DFT results

Formula & Symmetry & Theory & Result \\
\hline
LaBiO$_2$I$_2$ & P4mm & r2SCAN+rVV10 & calculated band gap E$_g$ 1.91 eV \\
HfPbSe3Te & P3m1 & r2SCAN+rVV10 & mean atomic volume 28.0 Å³ per atom \\